Calculated properties

Task: estimate the DFT (PBE) result for ordered Sc0.5In0.5N (C2/m) (+2.4% uniaxial strain along [001], other dimensions held) (remark: doubtful).
Answer: energy relative to the unstrained cell 6.433 meV/atom

Q: What does DFT (PBEsol) give for TiPdAl2 (Fm-3m) (at 4.5 GPa)?
A: The volume is 14.5 Å³/atom.

Task: estimate the DFT (PBE) result for NiCeLaO4 (I4mm) (+3% biaxial strain in the (001) plane) (remark: doubtful).
Answer: density of states within about 0.2 eV of the Fermi level 0.990 states/eV per atom, spin polarisation near the Fermi level 77.92 %, largest spin moment on one atom 0.612 μB, energy relative to the unstrained cell 9.633 meV/atom and mean in-plane stress, positive in tension 5.413 GPa

Q: What does DFT (PBEsol) give for ZnCoO2 (R-3m)?
A: The volume is 9.4 Å³/atom.

Q: What does LAK give for NbZr3Si2Ge2 (Pm)?
A: The volume is 18.1 Å³/atom.

Q: What does PET-OMat-S+D3(BJ) (machine-learned potential) give for AlB5N6 (Amm2)?
A: The volume is 10.1 Å³/atom.

Q: What does WC give for θ-TaN (at 9 GPa)?
A: The density of states within about 0.2 eV of the Fermi level is 0.035 states/eV per atom.

Task: estimate the MACE-MPA-0 (machine-learned potential) result for Zn2SeTe (P3m1) (at 8 GPa).
Answer: volume 23.6 Å³/atom

Task: estimate the PBE+D3 result for Sn2CdAu (P-3m1).
Answer: density of states within about 0.2 eV of the Fermi level 0.372 states/eV per atom

Q: What does DFT (PBE) give for ordered Sn0.5Ge0.125Si0.375 (Pm) (-3% uniaxial strain along [010])?
A: The volume is 28.0 Å³/atom.

Task: estimate the PET-OMat-S (machine-learned potential) result for Al3In3LuMg (P-4m2).
Answer: volume 21.4 Å³/atom

Task: estimate the PET-MAD-S 1.6 (machine-learned potential) result for cubic PbCsBr3 (+3% uniaxial strain along [110]).
Answer: energy relative to the unstrained cell 1.838 meV/atom and uniaxial stress, positive in tension 0.478 GPa

Task: estimate the r²SCAN+rVV10 result for Ti2VPtGe4 (Pm) (at 4 GPa).
Answer: density of states within about 0.2 eV of the Fermi level 0.504 states/eV per atom

Q: What does PBE+U give for GeMnAlO4 (Pnma)?
A: The net moment is 0.00 μB/atom.

Q: What does rSCAN give for Te (Pm-3m)?
A: The density of states within about 0.2 eV of the Fermi level is 0.543 states/eV per atom and the mean Fermi velocity is 16.12 10⁵ m/s.

Q: What does DFT (PBEsol) give for ScCu2InO4 (P-3m1) (+2% uniaxial strain along [1-100])?
A: The mean electron mass is 0.48 m_e.